Computed values

Calculations on a complex of a C-on-N substitution and the O interstitial (C_N–O_i) in beta-Si3N4 in P63/m (charge -1, on the N site with 3 Si at 1.73 to 1.74 Å, atom: O with 1 C at 1.49 Å and 1 Si at 1.87 Å, part of the defect) with r2SCAN ΔSCF (remark: such values missed their lab check) yield an O 1s core-level shift with respect to O_N in the +1 charge state of -4.36 eV, an O 1s BE shift due to initial-state effects, relative to the O-on-N defect at q = +1 of -4.03 eV and an O 1s XPS shift due to final-state effects (referenced to oxygen substituting for nitrogen in the +1 charge state) of -0.33 eV.
With PBE0-D3(BJ)//ωB97X-D3(BJ), we obtain for gaseous AuMe(CNMe) (name: methyl(methyl isocyanide)gold) (remark: not checked against measurements) a VIE of 8.45 eV, an adiabatic ionisation energy of 8.26 eV, an adiabatic electron affinity (AEA) of 0.15 eV and an anion vertical electron detachment energy (VEDE) of 1.17 eV.
With PBEsol, we obtain for anatase TiO2 with 1 Ce for Ti in 16 formula units (stress-free, space group C2, the ideal anatase cell's axes a ≤ b, single domain at 0 K and fixed strain) (remark: the same calculation in r2SCAN+rVV10 missed its lab check; seems to include a switch that may be irreversible; the cell is polar, so this may be a frozen ferroelectric's response) an effective dielectric constant along the b axis over a ±1 MV/cm field range of 86.6, a field-induced polarization at 1 MV/cm along the b axis, for the stiffer field polarity of 6.04 μC/cm2, a charged energy density for a b-axis field of 1 MV/cm with the dielectrically stiffer polarity of 2.94 J/cm³, a P_ind along b at 1 MV/cm (softer field polarity) of 9.11 μC/cm2 and a stored energy density ∫E dP from 0 to 1 MV/cm along b, on the softer side of the P–E curve of 3.15 J/cm³.
With r2SCAN+rVV10, we obtain for one iron atom on free-standing monolayer 1H-MoTe2 with one molybdenum vacancy (where it lands) a net atomic charge of Fe from Bader analysis of 0.44 e, a m_Hirshfeld(Fe) of 2.25 Bohr magnetons, a net magnetic moment (spin) of 2 Bohr magnetons and a d_min(Fe–Te) of 2.60 Å.
With r2SCAN+rVV10 with HSE06 band edges, we obtain for Ti on Ge's site in cristobalite-like GeSe2 in I-42d (with the pure elements as reservoirs) (remark: not checked against measurements) a ΔH_f (E_F = E_VBM + E_g/2) of -1.99 eV and an energetically most favorable charge state, Fermi level halfway between VBM and CBM of 0.00 e.
Calculations on an O atom (bonded to 1 In and 2 Ga at 1.87 to 2.20 Å) in a-InGaZnO4 (low density, 5.24 g/cc) (defect-free, quenched sample 7) with r2SCAN (remark: such values missed their lab check; a learned potential made the glass) yield a ¹⁷O quadrupolar coupling constant C_Q of 3.16 MHz and an EFG tensor asymmetry of 0.77.
With HSE06 (partly with r2SCAN force constants) + T-matrix and Boltzmann transport, we obtain for interstitial N in C in Fd-3m (charge +1, no free-carrier scattering, 1e20 defects/cm³) (remark: the same calculation in r2SCAN missed its lab check on dopants that give free carriers; from a small supercell, whose images affect the defect strongly) an avg. phonon-defect relaxation rate 1/τ_def (f = 4 THz) of 1.8 ns⁻¹, an avg. phonon-defect relaxation rate 1/τ_def (f = 6 THz) of 14 ns⁻¹, an avg. phonon-defect relaxation rate 1/τ_def (f = 8 THz) of 180 ns⁻¹, an avg. phonon-defect relaxation rate 1/τ_def (f = 12 THz) of 270 ns⁻¹, an avg. phonon-defect relaxation rate 1/τ_def (f = 16 THz) of 160 ns⁻¹ and an avg. phonon-defect relaxation rate 1/τ_def (f = 24 THz) of 110 ns⁻¹.
Calculations on La-doped wurtzite Al0.83Sc0.17N with La on 16.7% of cation sites (stress-free, one quasi-random Al32Sc8La8N48 cell, single domain) with r2SCAN+rVV10 (remark: not checked against measurements) yield an elastic stiffness C11 of 231 GPa, an elastic stiffness C12 of 134 GPa, an elastic stiffness C13 of 112 GPa, an elastic stiffness C33 of 233 GPa and an elastic stiffness C44 of 64 GPa.
With r2SCAN, we obtain for LiNbO3 in R3c (LiNbO3-type structure, in compression along [0001], other stresses relaxed) (remark: past the first instability in r2SCAN) an effective elastic modulus of the slowest sound wave at a compressive strain of 18% of -50.5 GPa, an effective elastic modulus of the slowest sound wave at a compressive strain of 20% of -96.9 GPa, an effective elastic modulus of the slowest sound wave at a compressive strain of 22% of -176.5 GPa and an effective elastic modulus of the slowest sound wave at a compressive strain of 28.5% of -329.2 GPa.
Calculations on V_O in amorphous In-Zn-O (In:Zn = 5:1 at. ratio) (174-atom sample no. 2, Fermi level at the conduction band minimum, against ½O2) with DD-PBE0 (remark: a learned potential made the glass; not checked against measurements) yield an E_form,min + E_mig (long-range), charge +2 of 2.69 eV.
With HSE06+rVV10 on r2SCAN+rVV10 geometries, we obtain for single Ti atom on a pristine 2D GaS sheet, one monolayer thick and freestanding (remark: not checked against measurements; the highest hop lies on one face, not in the crossing; a lower state that displaces an atom of the sheet isn't counted) a through-plane migration barrier across the sheet from the deepest site of 0.72 eV.
With LAK on r2SCAN geometries, we obtain for a Zn atom (bonded to 4 O; 2.71 Å from the defect) at an O vacancy holding one H (charge +1; as H on metal; the missing O was bonded to 2 In and 2 Ga; nearest metals Ga at 1.8 Å, Ga at 2.1 Å, In at 2.5 Å, In at 2.5 Å and Zn at 3.2 Å) in amorphous mixed oxide of indium, gallium and zinc in the atomic proportions 4:2:3 (remark: such values missed their lab check; a learned potential made the glass; the sign means little, as η is near 1) a ⁶⁷Zn NQCC (C_Q) of 22.2 MHz.